First-principles data

DFT-LDA predicts that ScZrGe4 (space group Amm2) has a calculated E_gap of 0.00 eV.
SevenNet-0 (machine-learned potential) gives the KTlO2(11-20) surface (space group R-3m) (5.2 Å thick layer) a surface energy γ of 0.52 J m⁻².
GGA-PBEsol gives NaAgC2 (space group P4/mmm) a heat of formation of 0.48 eV/atom.
optB86b-vdW gives the Ta5Ru(1 0 0) surface (space group C2/m) (9.7 Å thick layer) a work function Φ of 4.23 eV.
r²SCAN+rVV10 predicts that Cd3Zn2Se2Te3 (space group Imm2) has a heat of formation of -0.59 eV/atom.
GGA-PBEsol predicts that La2OsRhSi4 (space group Pm) has a DOS near E_F (about ±0.4 eV) of 0.403 states/eV per atom.
GGA-PBEsol gives a (001) slab of RhSb (≈10 Å thick, Sb → As substitution at the outermost Sb sites) a calculated E_gap of 0.00 eV.
GGA-PBEsol gives the Sc2Ag3(1 1 0) surface (space group I4/mmm) (7.4 Å thick layer) a DOS near E_F (about ±0.2 eV) of 0.977 states/eV per atom.
r²SCAN+SOC gives the In3Se4(1 1 0) surface (space group C2/m) (7.6 Å thick layer) (remark: doubtful: it includes the strain energy of another functional's geometry) a surface energy γ of 0.23 J m⁻².
optB88-vdW predicts that the neutral point defect Ba_i in BaAgAuS2 (space group C2/m) (30-atom simulation cell, with respect to the elemental phases) (remark: doubtful: it includes the strain energy of another functional's geometry) has a defect formation energy of 0.07 eV.
r²SCAN gives the CaRhSb2(1 0 0) surface (space group P4/nmm) (6.5 Å thick layer) (remark: doubtful) a DOS near E_F (about ±0.2 eV) of 0.718 states/eV per atom.
HSE gives Zn substituting for Hg in CdHgS2 (space group Pna21) (1 in 8) a calculated largest energy gap near the Fermi level of 1.454 eV and a calculated occupied-unoccupied gap of 1.454 eV.
HSE gives Mg3CdAsSe2I (space group P1) a calculated E_gap of 2.39 eV.
HSE gives Cd substituting for Zn in ScHf2Rh4Zn (space group R-3m) (1 in 4) a ΔE_sub of 0.56 eV.
r²SCAN predicts that the point defect Zn_In in Hf10In3Sb3 (space group P-62m) (1 of 6 replaced) has a ΔE_sub of 0.00 eV.
GAM gives the point defect Mg_Ti in TiMn2Ge (space group Fm-3m) (1 of 8 replaced) (remark: doubtful) a DOS near E_F (about ±0.4 eV) of 0.676 states/eV per atom, a spin polarisation in the vicinity of the Fermi level of -23.41 %, a total spin magnetic moment of the cell of 41.62 Bohr magnetons and a maximum local spin moment of 3.223 Bohr magnetons.